Calculated properties

When Ca2ZnO3 [Immm] is calculated with HSE, the formation energy from the elements is -2.42 eV atom⁻¹.
When Ga2SiGeO6 [P31m] is calculated with MACE-MPA-0 (machine-learned potential), the formation energy from the elements is -1.98 eV atom⁻¹.